Calculated properties

Formula, System, Method, Remark, dTS(S–C) of the bond cleaved in the reaction [Å], Lower bound on the saddle-point imaginary frequency [cm⁻¹], Zero-point energy correction to the activation energy [eV]
bare Pt(111), "reaction C4H9S* → C4H9* + S* at a full inhibitor layer of butanethiol (bound by BuSH → C4H9S* + ½ H2; 5.4 per nm²), 1.67 nm² cell", r2SCAN+rVV10, the reference surface relaxed to a lower form, 2.24, 245, -0.05